Computed values

rhombohedral CaSrTe2 (R-3m) was studied in HSE06, where its calculated minimum direct band gap equals 3.387 eV.

Within DD-r2SCANH, orthorhombic SrO2 (strontium peroxide) (Cmcm) is found to have a calculated minimum direct band gap of 6.987 eV.

Within TPSS, KNO2 (Cm) is found to have a calculated minimum direct band gap of 2.819 eV.

Within vdW-DF2, rhombohedral AuClO2Sr2 (R-3m) is found to have a calculated minimum direct band gap of 2.851 eV.

rhombohedral CS2 (carbon disulphide) (R-3c) was studied in HSE06+D3(BJ), where its calculated minimum direct band gap equals 3.915 eV.

monoclinic Ag3AlGa2O6 (C2/m) (+2% uniaxial strain along [001]) was studied in GW (G₀W₀@PBEsol), where its calculated minimum direct band gap equals 2.220 eV.

Within B3PW91, trigonal BaBiO6V (P312) is found to have a calculated minimum direct band gap of 2.577 eV.

Rb3TeH (Pm-3m) was studied in HSE12, where its calculated minimum direct band gap equals 3.719 eV.